Formula  Method  Remark  Energy at the step's foot relative to the terrace [eV]
a single Pt adatom at an A step (with a square microfacet) of Ti(0001)  PBEsol  the program warned about an electronic state  -0.446
isolated Bi adatom at the A-type step (square microfacet) of Pd(111)  RPBE  the slab's magnetism may be an artefact  -0.725
single W atom adsorbed at the B step edge (triangular microfacet) of Ag(111)  RPBE  the adatom is metastable, as it's lower once it enters or rearranges the surface  -0.700
a single Pt adatom at a close-packed step of Nb(110)  r2SCAN+rVV10  the program warned about an electronic state; the slab's magnetism may be an artefact  -0.556
a single Mg adatom at an A step (with a square microfacet) of Ru(0001)  PBEsol  -  -0.809